First-principles data

the second intermediate in the aqueous cleavage of the Si-H bond of Si(CH3)3-H (a cluster model of hydrogen-rich SiC or SiCO) by F⁻, 3 further explicit waters, etchant at 1 mol/L, associative path; at this point: with the bond broken and a new group on the center
functional: B3LYP-D4/C-PCM
Si-H distance (bond to the leaving group): 5.119 Å
Si-F distance (new bond): 1.668 Å
angle between the new bond and the bond to the leaving group: 43 degrees

gas-phase reaction SiH2I2 + HBr → SiHBrI2 + H2
functional: ωB97X-D3(BJ)
Si-H distance (reacting bond in the first reactant): 1.48 Å
Si-H Mayer bond order (reacting bond in the first reactant): 0.94
Hirshfeld charge on the Si in the first reactant: 0.24 e
H-Br distance (reacting bond in the second reactant): 1.42 Å
H-Br Mayer bond order (reacting bond in the second reactant): 0.99

the second intermediate in the aqueous oxidation of the Si-H bond of Si(CH3)3-H (a cluster model of hydrogen-rich SiC or SiCO) by HO2⁻, 3 further explicit waters, etchant at 1 mol/L, multistep oxidation; at this point: with the bond broken and a new group on the center
functional: B3LYP-D4/C-PCM
Si-H distance (bond to the leaving group): 5.054 Å
Si-O distance (new bond): 1.681 Å
angle between the new bond and the bond to the leaving group: 38 degrees

gas-phase protolysis SiH(N(CH3)2)3 + N2H4 → Si(N(CH3)2)3(NHNH2) + H2
functional: ωB97X-D3(BJ)
Si-H distance (reacting bond in the first reactant): 1.49 Å
Si-H Mayer bond order (reacting bond in the first reactant): 0.97
Hirshfeld charge on the Si in the first reactant: 0.41 e
H-N distance (reacting bond in the second reactant): 1.02 Å
H-N Mayer bond order (reacting bond in the second reactant): 0.99

gas-phase oxidative addition Rh(EtCp)(CO) + SiH2Cl2 → RhH(SiHCl2)(EtCp)(CO)
functional: ωB97X-D3(BJ)
Si-H distance (broken bond, in the product): 2.36 Å
Si-H Mayer bond order (broken bond, in the product): 0.11
Rh-Si distance (new bond in the product): 2.27 Å
Rh-Si Mayer bond order (new bond in the product): 0.92
Rh-H distance (new bond in the product): 1.56 Å
Rh-H Mayer bond order (new bond in the product): 0.78

bimolecular gas-phase exchange RuCl4 + SiH(CH3)3 → RuHCl3 + SiCl(CH3)3
functional: ωB97X-D3(BJ)
Si-H distance (reacting bond in the second reactant): 1.49 Å
Si-H Mayer bond order (reacting bond in the second reactant): 0.94
Hirshfeld charge on the Si in the second reactant: 0.36 e

second intermediate in the aqueous cleavage of the Si-H bond of SiH(NH2)2-H (a cluster model of hydrogen-rich nitride or polysilazane) by F⁻, 3 further explicit waters, etchant at 1 mol/L, associative path; at this point: adduct
functional: B3LYP-D4/C-PCM
Si-H distance (bond to the leaving group): 1.521 Å

third intermediate in the aqueous cleavage of the Si-H bond of SiF3-H by HF2⁻ with NH4⁺, 3 further explicit waters, etchant at 1 mol/L, its parts already together, associative path; at this point: adduct
functional: B3LYP-D4/C-PCM
Si-H distance (bond to the leaving group): 1.468 Å